First-principles data

GFN1-xTB (tight binding) gives the V(N) (q = 0) defect in B2NP (No. 156) (36-atom cell) a theoretical largest spacing between adjacent energy levels near the Fermi level of 0.903 eV and a theoretical HOMO-LUMO energy gap ΔEHL of 0.000 eV.

DFT (LDA) predicts that GaAl2PAs2 (No. 156) has a theoretical largest spacing between adjacent energy levels near the Fermi level of 1.070 eV and a theoretical HOMO-LUMO energy gap ΔEHL of 1.070 eV.

r2SCAN+D3(BJ)-ATM predicts that Sc3AlN4 (No. 166) has a theoretical largest spacing between adjacent energy levels near the Fermi level of 0.608 eV and a theoretical HOMO-LUMO energy gap ΔEHL of 0.608 eV.

HSE06@PBE gives the V(O) (q = 0) defect (next to 3 Mg and 1 Zn) in MgCdZn2O4 (No. 156) (32-atom cell) a theoretical largest spacing between adjacent energy levels near the Fermi level of 1.118 eV and a theoretical HOMO-LUMO energy gap ΔEHL of 1.118 eV.